With r2SCAN, we obtain for ZrNbAs in Pnma an average Bader charge of Zr of 1.30 e, an average Bader charge of Nb of 0.35 e and an average Bader charge of As of -1.65 e.
Calculations on In₅Ga in Cmmm with r2SCAN yield an average Bader charge of In of 0.03 e and an average Bader charge of Ga of -0.14 e.
Calculations on Zr₆CuSb₂ in P6̄2m with r2SCAN yield an average Bader charge of Zr of 0.96 e, an average Bader charge of Cu of -2.03 e and an average Bader charge of Sb of -1.87 e.
Calculations on Ti₂Pd₂Au₃ in C2/m with r2SCAN yield an average Bader charge of Ti of 1.58 e, an average Bader charge of Pd of -0.44 e and an average Bader charge of Au of -0.76 e.
With r2SCAN+rVV10, we obtain for In₂U₃Se₆ in C2/m an average Bader charge of In of 0.65 e, an average Bader charge of U of 1.85 e and an average Bader charge of Se of -1.14 e.
Calculations on IrPt₄ in I4/m with r2SCAN yield an average Bader charge of Ir of 0.18 e and an average Bader charge of Pt of -0.05 e.
Calculations on CeScNi₂Ge₂ in P3̄m1 with r2SCAN yield an average Bader charge of Ce of 1.52 e, an average Bader charge of Sc of 1.55 e, an average Bader charge of Ni of -0.64 e and an average Bader charge of Ge of -0.89 e.
Calculations on NaAgPbBr4 in Imma with r2SCAN+rVV10 yield an average Bader charge of Na of 0.87 e, an average Bader charge of Ag of 0.52 e, an average Bader charge of Pb of 1.19 e and an average Bader charge of Br of -0.64 e.
Calculations on CmRuCu in Imma with r2SCAN yield an average Bader charge of Cm of 1.13 e, an average Bader charge of Ru of -0.79 e and an average Bader charge of Cu of -0.35 e.
With r2SCAN, we obtain for Ti₄IrZn₃ in P4/mmm an average Bader charge of Ti of 1.26 e, an average Bader charge of Ir of -2.38 e and an average Bader charge of Zn of -0.89 e.
Calculations on Sr₂CaCu₆(BO₃)₆ in C2 with r2SCAN+U yield an average Bader charge of Sr of 1.69 e, an average Bader charge of Ca of 1.68 e, an average Bader charge of Cu of 1.19 e, an average Bader charge of B of 2.41 e and an average Bader charge of O of -1.48 e.
With r2SCAN, we obtain for Gd₂B₅ in P2₁/c an average Bader charge of Gd of 1.47 e and an average Bader charge of B of -0.59 e.